LAK on r2SCAN geometries gives Si3Ge (P-4m2) with Ga on 2.08% of the Ge sites (2.5×10²⁰ cm⁻³) (ordered alloy, periodic array of neutral dopants, at the undoped r2SCAN lattice, no spin-orbit coupling) (remark: the same calculation in HSE06 missed its lab check) a hole optical mass from rigid-band filling of the pure host to the same carrier concentration of 0.331 m0 and an unscreened free-carrier plasma energy from rigid emptying of the undoped host's valence bands to the same hole concentration of 1.02 eV. r2SCAN gives bulk SiGe (F-43m) in which Al substitutes for 6.25% of the Ge (N_Al = 1.5×10²¹ cm⁻³) (ordered alloy, periodic array of neutral dopants, at the undoped r2SCAN lattice, no spin-orbit coupling) (remark: the same calculation in HSE06 missed its lab check) a hole optical mass from rigid-band filling of the pure host to the same carrier concentration of 0.347 m0 and an unscreened free-carrier plasma energy from rigid emptying of the undoped host's valence bands to the same hole concentration of 2.41 eV. r2SCAN on r2SCAN+rVV10 geometries predicts that chlorine-doped 2H-MoSe2 (P63/mmc) at a doping concentration of 2.0×10²¹ cm⁻³ (6.25% of Se sites) (bulk layered crystal, periodic array of neutral dopants, at the undoped r2SCAN+rVV10 lattice, no spin-orbit coupling) (remark: the same calculation in HSE06 missed its lab check) has a m*_opt (undoped host, rigid bands, same electron concentration) of 0.781 m0 and an unscreened plasma energy of the undoped host in the rigid-band approximation at the same electron concentration of 1.89 eV. TASK on r2SCAN geometries gives Si3Ge (P-4m2) with Te on 12.5% of the Ge sites (1.5×10²¹ cm⁻³) (ordered alloy, periodic array of neutral dopants, at the undoped r2SCAN lattice, no spin-orbit coupling) (remark: the same calculation in HSE06 missed its lab check; the sampled k-points may miss some valleys) an electron effective mass from the plasma frequency (undoped host in jellium, same n) of 0.449 m0 and a bare plasma energy of the jellium-doped host at the same electron density of 3.04 eV. r2SCAN on r2SCAN+rVV10 geometries gives MoSe2 (2H polytype, P63/mmc) containing 5.0×10²⁰ As atoms per cm³ on 1.56% of its Se lattice sites (bulk layered crystal, periodic array of neutral dopants, at the undoped r2SCAN+rVV10 lattice, no spin-orbit coupling) (remark: the same calculation in HSE06 missed its lab check; the sampled k-points may miss some valleys) a m*_opt (undoped host + jellium, same hole concentration) of 1.00 m0 and a bare plasma energy of the undoped host with the same number of holes in jellium of 0.834 eV. r2SCAN on r2SCAN+rVV10 geometries predicts that 2H-WSe2 (P63/mmc) with As on 6.25% of the Se sites (2.0×10²¹ cm⁻³) (bulk layered crystal, periodic array of neutral dopants, at the undoped r2SCAN+rVV10 lattice, no spin-orbit coupling) (remark: the same calculation in HSE06 missed its lab check) has a hole optical mass from rigid-band filling of the pure host to the same carrier concentration of 0.904 m0 and an unscreened free-carrier plasma energy from rigid emptying of the undoped host's valence bands to the same hole concentration of 1.75 eV. LAK on r2SCAN+rVV10 geometries predicts that WSe2 (2H polytype, P63/mmc) containing 3.2×10²⁰ Nb atoms per cm³ on 2% of its W lattice sites (bulk layered crystal, periodic array of neutral dopants, at the undoped r2SCAN+rVV10 lattice, no spin-orbit coupling) (remark: the same calculation in HSE06 missed its lab check; the sampled k-points may miss some valleys) has a m*_opt (undoped host + jellium, same hole concentration) of 0.828 m0 and a bare plasma energy of the undoped host with the same number of holes in jellium of 0.733 eV. HSE06 on r2SCAN+rVV10 geometries gives arsenic-doped 2H-WS2 (P63/mmc) at a doping concentration of 2.3×10²¹ cm⁻³ (6.25% of S sites) (bulk layered crystal, periodic array of neutral dopants, at the undoped r2SCAN+rVV10 lattice, no spin-orbit coupling) (remark: this method missed its lab check) a hole optical mass from rigid-band filling of the pure host to the same carrier concentration of 0.779 m0 and an unscreened free-carrier plasma energy from rigid emptying of the undoped host's valence bands to the same hole concentration of 2.02 eV. HSE06 on r2SCAN geometries gives bismuth-doped Si3Ge (P-4m2) with [Bi_Ge] = 1.5×10²¹ cm⁻³ (12.5% of that sublattice) (ordered alloy, periodic array of neutral dopants, at the undoped r2SCAN lattice, no spin-orbit coupling) (remark: this method missed its lab check) a m*_opt (undoped host, rigid bands, same electron concentration) of 0.446 m0 and an unscreened plasma energy of the undoped host in the rigid-band approximation at the same electron concentration of 2.16 eV. LAK on r2SCAN+rVV10 geometries predicts that MoSe2 (2H polytype, P63/mmc) containing 3.2×10²⁰ As atoms per cm³ on 1% of its Se lattice sites (bulk layered crystal, periodic array of neutral dopants, at the undoped r2SCAN+rVV10 lattice, no spin-orbit coupling) (remark: the same calculation in HSE06 missed its lab check) has a hole optical mass from rigid-band filling of the pure host to the same carrier concentration of 0.944 m0 and an unscreened free-carrier plasma energy from rigid emptying of the undoped host's valence bands to the same hole concentration of 0.687 eV. r2SCAN on r2SCAN+rVV10 geometries predicts that WS2 (2H polytype, P63/mmc) containing 5.7×10²⁰ As atoms per cm³ on 1.56% of its S lattice sites (bulk layered crystal, periodic array of neutral dopants, at the undoped r2SCAN+rVV10 lattice, no spin-orbit coupling) (remark: the same calculation in HSE06 missed its lab check) has a hole optical mass from rigid-band filling of the pure host to the same carrier concentration of 0.765 m0 and an unscreened free-carrier plasma energy from rigid emptying of the undoped host's valence bands to the same hole concentration of 1.02 eV. LAK on r2SCAN+rVV10 geometries gives WSe2 (2H polytype, P63/mmc) containing 5.0×10²⁰ Ta atoms per cm³ on 3.12% of its W lattice sites (bulk layered crystal, periodic array of neutral dopants, at the undoped r2SCAN+rVV10 lattice, no spin-orbit coupling) (remark: the same calculation in HSE06 missed its lab check) a hole optical mass from rigid-band filling of the pure host to the same carrier concentration of 0.837 m0 and an unscreened free-carrier plasma energy from rigid emptying of the undoped host's valence bands to the same hole concentration of 0.911 eV. LAK on r2SCAN geometries predicts that Si3Ge (space group P-4m2) in which Al replaces 6.25% of the Ge atoms (7.5×10²⁰ cm⁻³) (ordered alloy, periodic array of neutral dopants, at the undoped r2SCAN lattice, no spin-orbit coupling) (remark: the same calculation in HSE06 missed its lab check) has a hole optical mass from rigid-band filling of the pure host to the same carrier concentration of 0.359 m0 and an unscreened free-carrier plasma energy from rigid emptying of the undoped host's valence bands to the same hole concentration of 1.70 eV. r2SCAN predicts that Si (Fd-3m) with Sb on 3.12% of the Si sites (1.5×10²¹ cm⁻³) (periodic array of neutral dopants, at the undoped r2SCAN lattice, no spin-orbit coupling) (remark: the same calculation in HSE06 missed its lab check) has a m*_opt (undoped host, rigid bands, same electron concentration) of 0.369 m0 and an unscreened plasma energy of the undoped host in the rigid-band approximation at the same electron concentration of 2.41 eV. HSE06 on r2SCAN+rVV10 geometries predicts that 2H-MoTe2 (P63/mmc) with Nb on 12.5% of the Mo sites (1.6×10²¹ cm⁻³) (bulk layered crystal, periodic array of neutral dopants, at the undoped r2SCAN+rVV10 lattice, no spin-orbit coupling) (remark: this method missed its lab check; the sampled k-points may miss some valleys) has a m*_opt (undoped host + jellium, same hole concentration) of 1.23 m0 and a bare plasma energy of the undoped host with the same number of holes in jellium of 1.35 eV. HSE06 on r2SCAN geometries predicts that crystalline silicon (Fd-3m) with 9.2×10²⁰ cm⁻³ of aluminum impurities occupying 1.85% of the lattice sites (periodic array of neutral dopants, at the undoped r2SCAN lattice, no spin-orbit coupling) (remark: this method missed its lab check) has a hole optical mass from rigid-band filling of the pure host to the same carrier concentration of 0.376 m0 and an unscreened free-carrier plasma energy from rigid emptying of the undoped host's valence bands to the same hole concentration of 1.84 eV. r2SCAN on r2SCAN+rVV10 geometries gives WSe2 (2H polytype, P63/mmc) containing 5.0×10²⁰ Nb atoms per cm³ on 3.12% of its W lattice sites (bulk layered crystal, periodic array of neutral dopants, at the undoped r2SCAN+rVV10 lattice, no spin-orbit coupling) (remark: the same calculation in HSE06 missed its lab check; the sampled k-points may miss some valleys) a m*_opt (undoped host + jellium, same hole concentration) of 0.889 m0 and a bare plasma energy of the undoped host with the same number of holes in jellium of 0.884 eV. TASK on r2SCAN geometries predicts that Si3Ge (space group P-4m2) in which As replaces 2.08% of the Ge atoms (2.5×10²⁰ cm⁻³) (ordered alloy, periodic array of neutral dopants, at the undoped r2SCAN lattice, no spin-orbit coupling) (remark: the same calculation in HSE06 missed its lab check; the sampled k-points may miss some valleys) has an electron effective mass from the plasma frequency (undoped host in jellium, same n) of 0.446 m0 and a bare plasma energy of the jellium-doped host at the same electron density of 0.881 eV. TASK on r2SCAN geometries gives bulk SiGe (F-43m) in which In substitutes for 6.25% of the Ge (N_In = 1.5×10²¹ cm⁻³) (ordered alloy, periodic array of neutral dopants, at the undoped r2SCAN lattice, no spin-orbit coupling) (remark: the same calculation in HSE06 missed its lab check) a hole optical mass from rigid-band filling of the pure host to the same carrier concentration of 0.321 m0 and an unscreened free-carrier plasma energy from rigid emptying of the undoped host's valence bands to the same hole concentration of 2.51 eV. r2SCAN predicts that 3C-SiC (F-43m) containing 3.0×10²¹ cm⁻³ of substitutional P_C (6.25% of the C sublattice) (periodic array of neutral dopants, at the undoped r2SCAN lattice, no spin-orbit coupling) (remark: the same calculation in HSE06 missed its lab check) has a m*_opt (undoped host, rigid bands, same electron concentration) of 0.413 m0 and an unscreened plasma energy of the undoped host in the rigid-band approximation at the same electron concentration of 3.18 eV. HSE06 on r2SCAN geometries predicts that phosphorus-doped 4H-SiC (P6_3mc) containing 1.3×10²¹ cm⁻³ of substitutional P_C (2.78% of that sublattice) (periodic array of neutral dopants, site beside 4 Si (hexagonal), at the undoped r2SCAN lattice, site symmetry 3m, no spin-orbit coupling) (remark: this method missed its lab check; another form is close in energy, and other methods may prefer it) has a m*_opt (undoped host, rigid bands, same electron concentration) of 0.433 m0 and an unscreened plasma energy of the undoped host in the rigid-band approximation at the same electron concentration of 2.07 eV. LAK on r2SCAN geometries predicts that SiGe (F-43m) with P on 3.12% of the Ge sites (7.3×10²⁰ cm⁻³) (ordered alloy, periodic array of neutral dopants, at the undoped r2SCAN lattice, no spin-orbit coupling) (remark: the same calculation in HSE06 missed its lab check) has a m*_opt (undoped host, rigid bands, same electron concentration) of 0.376 m0 and an unscreened plasma energy of the undoped host in the rigid-band approximation at the same electron concentration of 1.64 eV. LAK on r2SCAN+rVV10 geometries predicts that 2H-MoSe2 (P63/mmc) with Re on 2% of the Mo sites (3.2×10²⁰ cm⁻³) (bulk layered crystal, periodic array of neutral dopants, at the undoped r2SCAN+rVV10 lattice, no spin-orbit coupling) (remark: the same calculation in HSE06 missed its lab check; the sampled k-points may miss some valleys) has an electron effective mass from the plasma frequency (undoped host in jellium, same n) of 0.639 m0 and a bare plasma energy of the jellium-doped host at the same electron density of 0.835 eV. LAK on r2SCAN geometries predicts that Si3Ge (P-4m2) with P on 3.12% of the Ge sites (3.8×10²⁰ cm⁻³) (ordered alloy, periodic array of neutral dopants, at the undoped r2SCAN lattice, no spin-orbit coupling) (remark: the same calculation in HSE06 missed its lab check) has a m*_opt (undoped host, rigid bands, same electron concentration) of 0.440 m0 and an unscreened plasma energy of the undoped host in the rigid-band approximation at the same electron concentration of 1.09 eV.